First-principles data

1. Si(110), with one H on each top Si atom versus amorphous SiO2 with 4.1 OH per nm², initial uptake of methylsilane with no inhibitor, precursor at 10 Pa: transition-state theory on r2SCAN+rVV10 (no better than guessing on published processes) (remark: this method missed its lab check on sticking probabilities; first steps on ideal surfaces, not a film's selectivity; one patch of a glass that a learned potential made; the slab has a lower form; this approach missed its lab check on selectivity; uptake on H-terminated Si(110) may be too low) log10 of the uptake rate on H-terminated Si(110) over that on SiO2 (400 °C) -8.5, log10 of the uptake rate on H-terminated Si(110) over that on SiO2 (500 °C) -7.2, log10 of the uptake rate on H-terminated Si(110) over that on SiO2 (600 °C) -6.2